reaction AlH3(N(CH3)3)* → AlH3* + N(CH3)3* on Rh(111) precovered with 1.3 hfac per nm², 1.57 nm² cell, hfac: hexafluoroacetylacetonate by rev-vdW-DF2 (remark: this method missed its lab check on clean surfaces' barriers; it may split as it lands; only an estimate, as no saddle converged) => activation barrier from the adsorbed reactant 2.70 eV
bond-breaking step CH3CH(CH3)OH* → CH3CH(CH3)O* + hydrogen adatom on iridium (111) with a preadsorbed CH2CHCH2 density of 2.9 nm⁻², A = 1.03 nm² by r2SCAN+rVV10//rev-vdW-DF2 (remark: the same calculation in rev-vdW-DF2 missed its lab check on clean surfaces' barriers; the layer rearranges into a higher form than its reference, and a lower one may exist) => activation barrier from the adsorbed reactant 0.55 eV
reaction Ru(CH2CHCH2)2(cod)* → Ru(cyclo[CCH2CH2CHCHCH2CH2CH])(CH2CHCH2)2* + H* on Ru(0001) precovered with 7.5 CO per nm², 1.59 nm² cell, cod: 1,5-cyclooctadiene by rev-vdW-DF2 (remark: this method missed its lab check on clean surfaces' barriers; the barrier may be too high, as the path starts above the reactants' lowest state) => activation barrier from the adsorbed reactant 1.56 eV
reaction MoO2(acac)2* → MoO2(acac)* + acac* on Mo(321) precovered with 1.2 acac per nm², 1.67 nm² cell, acac: acetylacetonate by r2SCAN+rVV10//rev-vdW-DF2 (remark: the same calculation in rev-vdW-DF2 missed its lab check on clean surfaces' barriers; the barrier may be far too high, as the path may not begin at the reactant's lowest pose; DFT didn't follow the whole path) => activation barrier from the adsorbed reactant 1.02 eV, energy of the transition state relative to the gas-phase reactant -5.98 eV